Simulation summary

crystal & theory & remark & segregation energy of the defect from the NiAl lattice interior (negative = trapped at the boundary) [eV] \\
\hline
diffusion of the pair of substitutional Cl and a vacancy on Ni sites along the Σ9 (221)[1-10] symmetric tilt grain boundary in CsCl-type NiAl & r2SCAN meta-GGA & not checked against measurements; the defect's lowest form includes an antisite, and might come apart & -1.59 \\